Calculated properties

the reaction IrCp(CO)2* + O* → Ir(CO)2* + cyclo[CH(O)CHCHCHCH]* on Ir(111) was studied in harmonic transition-state theory on optB88-vdW//rev-vdW-DF2 (remark: the same calculation in rev-vdW-DF2 missed its lab check on barriers; an adsorbate's ring lies on the surface, and has nearly left its metal; the saddle is only one stage's, and another may be higher; DFT didn't follow the whole path), where its log10 of the forward rate constant in s⁻¹ (200 °C, per site at unit coverages) equals -1.0, its log10 of the forward rate constant in s⁻¹ (300 °C, per site at unit coverages) equals 1.5 and its log10 of the forward rate constant in s⁻¹ (400 °C, per site at unit coverages) equals 3.4.

the reaction Mo(CH2CHCH2)4* + H* → Mo(CH2CHCH2)3* + CH3CHCH2* on Mo(110) precovered with 11.4 H per nm² (1.75 nm² cell) was studied in harmonic transition-state theory on optB88-vdW//rev-vdW-DF2 (remark: the same calculation in rev-vdW-DF2 missed its lab check on clean surfaces' barriers; the barrier may be too high, as the path starts above the reactants' lowest state; an earlier saddle may be higher; may be too fast, as any rise to the separated fragments isn't counted), where its log10 of the forward rate constant in s⁻¹ (200 °C, per site at unit coverages) equals -9.8, its log10 of the forward rate constant in s⁻¹ (300 °C, per site at unit coverages) equals -5.7 and its log10 of the forward rate constant in s⁻¹ (400 °C, per site at unit coverages) equals -2.8.

Within harmonic transition-state theory on r²SCAN+rVV10//rev-vdW-DF2, the reaction Mo(C6H6)2* → Mo(cyclo[CCHCHCHCHCH])(C6H6)* + H* on Si-terminated tetragonal MoSi2(112) precovered with 6.1 Cl per nm² (1.65 nm² cell) (remark: the same calculation in rev-vdW-DF2 missed its lab check on clean surfaces' barriers; the surface itself rearranges; includes a transfer of charge that depends on the cell, and is probably overstated; the layer rearranges into a higher form than its reference, and a lower one may exist; the search may have missed a lower arrangement of the layer; may include a further rebuilding of the surface; only an estimate, as no saddle converged; may be too fast, as any rise to the separated fragments isn't counted) is found to have a log10 of the forward rate constant in s⁻¹ (200 °C) of -2.5, a log10 of the forward rate constant in s⁻¹ (300 °C) of -0.1 and a log10 of the forward rate constant in s⁻¹ (400 °C) of 1.6.

the reaction Ru(hfac)2(CO)2* → Ru(hfac)2(CO)* + CO* on Ru(0001) precovered with 3.8 CO per nm² (1.59 nm² cell, hfac: hexafluoroacetylacetonate) was studied in harmonic transition-state theory on rev-vdW-DF2 (remark: this method missed its lab check on clean surfaces' barriers; may be too fast, as any rise to the separated fragments isn't counted), where its log10 of the forward rate constant in s⁻¹ (200 °C) equals 10.4, its log10 of the forward rate constant in s⁻¹ (300 °C) equals 10.9 and its log10 of the forward rate constant in s⁻¹ (400 °C) equals 11.2.

OC(O)CHCO* → CHC(O)O* + CO* on Rh(100) was studied in harmonic transition-state theory on rev-vdW-DF2 (remark: this method missed its lab check on barriers), where its log10 of the forward rate constant in s⁻¹ (200 °C) equals 5.5, its log10 of the forward rate constant in s⁻¹ (300 °C) equals 7.1, its log10 of the forward rate constant in s⁻¹ (400 °C) equals 8.3 and its log10 of the backward rate constant in s⁻¹ (300 °C, per site at unit coverages) equals 1.6.

Within harmonic transition-state theory on optB88-vdW//rev-vdW-DF2, the reaction Cu(iPr-amd)* → Cu* + iPr-amd* on Al/Cu-terminated θ-CuAl2(101) (iPr-amd: N,N'-diisopropylacetamidinate) (remark: the same calculation in rev-vdW-DF2 missed its lab check on barriers; the saddle has no imaginary mode on a rigid slab) is found to have a log10 of the forward rate constant in s⁻¹ (200 °C) of 8.5, a log10 of the forward rate constant in s⁻¹ (300 °C) of 9.2, a log10 of the forward rate constant in s⁻¹ (400 °C) of 9.7, a log10 of the backward rate constant in s⁻¹ (300 °C, per site at unit coverages) of 7.7 and a log10 of the reaction probability per collision from the gas (300 °C) of 0.0.

dmap dissociation from adsorbed AlH(dmap) on Al-terminated NiAl(100) (dmap: 1-dimethylamino-2-propoxide) was studied in harmonic transition-state theory on optB88-vdW//rev-vdW-DF2 (remark: the same calculation in rev-vdW-DF2 missed its lab check on barriers), where its log10 of the forward rate constant in s⁻¹ (200 °C) equals 1.0, its log10 of the forward rate constant in s⁻¹ (300 °C) equals 3.1, its log10 of the forward rate constant in s⁻¹ (400 °C) equals 4.6 and its log10 of the backward rate constant in s⁻¹ (300 °C, per site at unit coverages) equals 1.6.

the reaction Ti(CH3CH(CH3)O)4* → Ti(CH3CH(CH3)O)3* + CH3CH(CH3)O* on Si-terminated C54-TiSi2(111) precovered with 7.7 CH3 per nm² (1.82 nm² cell) was studied in harmonic transition-state theory on RPBE//rev-vdW-DF2 (remark: the surface itself rearranges; an adsorbed state may be short-lived; the layer rearranges into a higher form than its reference, and a lower one may exist; a lower path, on which other bonds change too, may exist; may be too fast, as any rise to the separated fragments isn't counted; the reactant is unbound in this method, so this means little), where its log10 of the forward rate constant in s⁻¹ (200 °C) equals -44.7, its log10 of the forward rate constant in s⁻¹ (300 °C) equals -35.3 and its log10 of the forward rate constant in s⁻¹ (400 °C) equals -28.7.

the reaction cyclo[C(CH3)(SiI)CHCHCHCH]* → (MeCp)* + SiI* on Sc/Si-terminated ScSi(010) (axes c < a < b) was studied in harmonic transition-state theory on r²SCAN+rVV10//rev-vdW-DF2 (remark: the same calculation in rev-vdW-DF2 missed its lab check on barriers; the path may rise further; the barrier may be far too high, as the path may not begin at the reactant's lowest pose; only an estimate, as no saddle converged; further bonds break past the saddle), where its log10 of the forward rate constant in s⁻¹ (200 °C) equals 3.1, its log10 of the forward rate constant in s⁻¹ (300 °C) equals 4.8, its log10 of the forward rate constant in s⁻¹ (400 °C) equals 6.1 and its log10 of the backward rate constant in s⁻¹ (300 °C, per site at unit coverages) equals -23.5.

Within harmonic transition-state theory on r²SCAN+rVV10//rev-vdW-DF2, loss of NO from adsorbed Co(CO)3(NO), giving Co(CO)3* and NO*, on Si-terminated CoSi2(111) already carrying 3.6 CO per nm² (slab area 1.12 × 10⁻¹⁴ cm² per cell) (remark: the same calculation in rev-vdW-DF2 missed its lab check on clean surfaces' barriers; the path may rise further; only an estimate, as no saddle converged; may be too fast, as any rise to the separated fragments isn't counted) is found to have a log10 of the forward rate constant in s⁻¹ (200 °C) of -0.6, a log10 of the forward rate constant in s⁻¹ (300 °C) of 1.7 and a log10 of the forward rate constant in s⁻¹ (400 °C) of 3.3.

the NH3* + Br* → NH2* + HBr* step on Al-terminated ZrAl3(110) with the D0₂₃ structure was studied in harmonic transition-state theory on rev-vdW-DF2 (remark: this method missed its lab check on barriers), where its log10 of the forward rate constant in s⁻¹ (200 °C, per site at unit coverages) equals -3.3, its log10 of the forward rate constant in s⁻¹ (300 °C, per site at unit coverages) equals -0.7, its log10 of the forward rate constant in s⁻¹ (400 °C, per site at unit coverages) equals 1.2 and its log10 of the backward rate constant in s⁻¹ (300 °C, per site at unit coverages) equals 7.6.

the reaction Al(CH3CH(CH2)CH3)3* → Al(CH3CH(CH2)CH3)2* + CH3CH(CH2)CH3* on Al-terminated RuAl(100) precovered with 1.9 CH3CH(CH2)CH3 per nm² (slab area 1.61 × 10⁻¹⁴ cm² per cell) was studied in harmonic transition-state theory on rev-vdW-DF2 (remark: this method missed its lab check on clean surfaces' barriers; may be too fast, as any rise to the separated fragments isn't counted), where its log10 of the forward rate constant in s⁻¹ (200 °C) equals 5.0, its log10 of the forward rate constant in s⁻¹ (300 °C) equals 6.5 and its log10 of the forward rate constant in s⁻¹ (400 °C) equals 7.5.